Computed values

| crystal | space group | case | theory | remark | result |
|---|---|---|---|---|---|
| Cd<sub>2</sub>PbSeTe<sub>2</sub>(010) surface | Cm | 9.0-Å-thick slab | GGA-PBEsol | - | calculated band gap 1.38 eV |
| Pb3SSeTe | P3m1 | Bi substituting for Se (site 2 of 2), 1 in 6 | HSE12 | doubtful | net spin moment of the cell 0.500 μB; largest spin moment on one atom 0.064 μB |
| CrRh<sub>5</sub> intermetallic | Amm2 | - | r²SCAN | - | volume 13.3 Å³/atom |
| HfSn3S5Se3 | Pm | sheet, 2 layers | HSE06+D3 | - | calculated band gap 1.10 eV |
| Y<sub>2</sub>Rh<sub>2</sub>Zn intermetallic | C2/c | (100) facet, 19.1-Å-thick slab | HSE06 | doubtful: it includes the strain energy of another functional's geometry | surface energy 1.35 J/m2 |
| ordered Hg<sub>0.8</sub>Zn<sub>0.2</sub>Se<sub>0.2</sub>Te<sub>0.8</sub> | I-4 | substitutional Cd impurity at the Hg site, substitution level 1/12 | PBE0-1/3 | - | calculated widest gap near the Fermi level 1.699 eV; calculated gap between filled and empty levels 1.699 eV |
| MgHf<sub>5</sub>Ni<sub>6</sub> intermetallic | Immm | - | GGA-PBEsol | - | energy of formation -0.43 eV/atom |
| B<sub>6</sub>As<sub>5</sub>Sb | Pm | neutral B vacancy defect (site 5 of 6), simulation box of 48 atoms | r²SCAN | - | mean outward shift of the defect site's first shell of neighbours -0.074 Å; largest shift of a host atom 0.337 Å |
| ordered Hf<sub>0.8</sub>Zr<sub>0.2</sub>C | I4/mmm | - | r²SCAN | - | lattice constant a 3.293 Å; lattice constant c 23.26 Å |
| scandium iridium germanide (Sc<sub>4</sub>Ir<sub>7</sub>Ge<sub>6</sub>) | Im-3m | substitutional Ag impurity at the Ir site (6-fold site), 7.14% Ag substitution | r²SCAN | - | density of states within about 0.4 eV of the Fermi level 0.385 states/eV per atom |
| TiNb<sub>5</sub> intermetallic | Cmmm | (100) facet, 4.6-Å-thick slab | r²SCAN | - | density of states within about 0.2 eV of the Fermi level 1.381 states/eV per atom |
| ordered Ba<sub>0.5</sub>Sr<sub>0.5</sub>Tl<sub>2</sub>O<sub>2</sub> | P2/m | - | r²SCAN+D4 | - | calculated band gap 1.71 eV |